Au<sub>2</sub>CuZn (space group P4/mmm); r²SCAN; real permittivity ε′ at 633 nm: -15; imaginary part of the dielectric function at 633 nm: 2.9
Au<sub>6</sub>Pd<sub>5</sub>Zr (space group Cmmm); r²SCAN; real permittivity ε′ at 633 nm: -2.6; imaginary part of the dielectric function at 633 nm: 24